| Formula | Symmetry | Case | Functional | Remark | Result |
|---|---|---|---|---|---|
| BaPdInSn2 | - | (100) film, about 10 Å thick (on the ordered crystal's own axes) | HSE06 | - | density of states within about 0.2 eV of the Fermi level 0.451 states/eV per atom |
| BaCrO4 | I4_1/amd | - | PET-OMAD-S (machine-learned potential) | - | lowest optical phonon at the zone centre (negative if imaginary) 47.66 cm⁻¹ |
| LiP | P2_1/c | calcium incorporated on the lithium sublattice (9-fold site), 1 in 32 | HSE06 | - | calculated widest gap near the Fermi level 1.319 eV; calculated gap between filled and empty levels 0.000 eV |
| CrAu5 | Cmmm | - | PBEsol | - | lattice constant a 4.096 Å; lattice constant b 12.16 Å; lattice constant c 4.001 Å |
| ordered Hf0.6Zr0.4C | I4/mmm | - | SevenNet-0 (machine-learned potential) | - | shear modulus (Hill average) 152.4 GPa; Young's modulus (Hill average) 380.1 GPa; elastic constant C11 442.6 GPa; elastic constant C12 199.7 GPa; elastic constant C13 109.1 GPa; elastic constant C33 533.4 GPa |
| CaRu2Ga3 | Cmcm | (110) surface, 18.1 Å film | LDA | doubtful: it includes the strain energy of another functional's geometry | surface energy 1.68 J/m2 |
| C2SeSnTi4 | P-6m2 | - | LDA | - | density of states within about 0.4 eV of the Fermi level 0.434 states/eV per atom |
| C3N6Y2 | C2/m | beryllium incorporated on the carbon sublattice (site 2 of 2), 1 in 9 | B3PW91 | doubtful: a hybrid seldom loses a moment, so this one has probably kept a false state from its start | calculated widest gap near the Fermi level 2.239 eV; calculated gap between filled and empty levels 2.239 eV; net spin moment of the cell 0.000 μB; largest spin moment on one atom 0.509 μB |